Calculated properties

compound  space group  system  method  remark  result
ZnGa3  P4/mmm  +1% uniaxial strain along [110]  DFT-PBEsol  -  density of states N(E) averaged over approximately E_F ± 0.2 eV 0.397 states/eV per atom; ⟨v_F⟩ 11.90 10⁵ m/s; tension-positive uniaxial stress 0.883 GPa
tetragonal TaMnPd₆  #123  -  DFT-HSE06  -  density of states N(E) averaged over approximately E_F ± 0.2 eV 0.194 states/eV per atom; DOS spin polarization near E_F 17.97 %; largest single-site spin moment (m_max) 4.500 μ_B
tetragonal SrAu₃Pb  #129  -  DFT-r2SCAN  -  density of states N(E) averaged over approximately E_F ± 0.2 eV 0.392 states/eV per atom
tetragonal Sr₂Pd₃ZnGe₄  #115  uniaxially strained by +1% along [001], zero transverse strain  BEEF-vdW  -  density of states N(E) averaged over approximately E_F ± 0.2 eV 0.462 states/eV per atom
rhombohedral Mo₂O₃  #167  -  DFT-HSE06  -  density of states N(E) averaged over approximately E_F ± 0.2 eV 0.104 states/eV per atom
trigonal V₂RuNi₂Si₄  #156  -  PBEsol+SOC  -  density of states N(E) averaged over approximately E_F ± 0.2 eV 0.755 states/eV per atom; largest single-site spin moment (m_max) 0.519 μ_B; highest atom-resolved orbital moment m_L in absolute value 0.016 μ_B
hexagonal Zr₅Ta  #189  -  DFT-r2SCAN  -  density of states N(E) averaged over approximately E_F ± 0.2 eV 1.227 states/eV per atom
Zr6PtSe2  P-62m  -  r²SCAN+rVV10  -  density of states N(E) averaged over approximately E_F ± 0.2 eV 0.449 states/eV per atom
tetragonal TaCo₅Zn₄  #123  -  DFT-r2SCAN  -  density of states N(E) averaged over approximately E_F ± 0.2 eV 0.794 states/eV per atom; DOS spin polarization near E_F -36.67 %; largest single-site spin moment (m_max) 1.715 μ_B
trigonal Ti₄Ga₂GeC  #164  -  LAK  -  density of states N(E) averaged over approximately E_F ± 0.2 eV 0.606 states/eV per atom
SbS  P63mc  -  DFT (LDA)  doubtful  density of states N(E) averaged over approximately E_F ± 0.2 eV 0.652 states/eV per atom; ⟨v_F⟩ 5.463 10⁵ m/s
cubic XeF₂  #225  -  HLE17  doubtful: a missing or small moment may come from starting with too little spin, or none  density of states N(E) averaged over approximately E_F ± 0.2 eV 2.375 states/eV per atom; ⟨v_F⟩ 1.391 10⁵ m/s